Computed values

| crystal | functional | remark | result |
|---|---|---|---|
| reaction Ir(CH2CHCHCH2)(Cp)* → Ir(cyclo[CCHCHCHCH])(CH2CHCHCH2)* + H* on Ir(111) | harmonic transition-state theory on rev-vdW-DF2 | this method missed its lab check on barriers | log10(k$_{1}$/s⁻¹), forward step, T = 200 °C 10.2; log10(k$_{1}$/s⁻¹), forward step, T = 300 °C 10.9; log10(k$_{1}$/s⁻¹), forward step, T = 400 °C 11.3; log10 k$_{b}$ (s⁻¹ per site, unit coverages) at 300 °C -16.6; log10 of the reaction probability per gas-surface collision at 300 °C 0.0 |
| the reaction cyclo[CH(SiH3)CHCHCHCH]* → (Cp)* + SiH3* on Si-terminated hexagonal MoSi2(10-11) | harmonic transition-state theory on rev-vdW-DF2 | this method missed its lab check on barriers; the surface itself rearranges | log10(k$_{1}$/s⁻¹), forward step, T = 200 °C -2.4; log10(k$_{1}$/s⁻¹), forward step, T = 300 °C 0.2; log10(k$_{1}$/s⁻¹), forward step, T = 400 °C 2.1; log10 k$_{b}$ (s⁻¹ per site, unit coverages) at 300 °C -2.6; log10 of the reaction probability per gas-surface collision at 300 °C -7.8 |
| CH$_{3}$C(CH)C(CH$_{2}$)CH$_{3}$(a) → CH$_{3}$C(C)C(CH$_{2}$)CH$_{3}$(a) + H(a) on the Ru(10$\bar{1}$5) facet | harmonic transition-state theory on r2SCAN+rVV10//rev-vdW-DF2 | the same calculation in rev-vdW-DF2 missed its lab check on barriers | log10(k$_{1}$/s⁻¹), forward step, T = 200 °C 11.6; log10(k$_{1}$/s⁻¹), forward step, T = 300 °C 12.0; log10(k$_{1}$/s⁻¹), forward step, T = 400 °C 12.2; log10 k$_{b}$ (s⁻¹ per site, unit coverages) at 300 °C 3.8 |
| MoF$_{5}$(a) → MoF$_{4}$(a) + F(a) on the Mo(110) facet | harmonic transition-state theory on rev-vdW-DF2 | this method missed its lab check on barriers; it probably has a faster way to split | log10(k$_{1}$/s⁻¹), forward step, T = 200 °C 11.3; log10(k$_{1}$/s⁻¹), forward step, T = 300 °C 11.4; log10(k$_{1}$/s⁻¹), forward step, T = 400 °C 11.6; log10 k$_{b}$ (s⁻¹ per site, unit coverages) at 300 °C 5.7; log10 of the reaction probability per gas-surface collision at 300 °C 0.0 |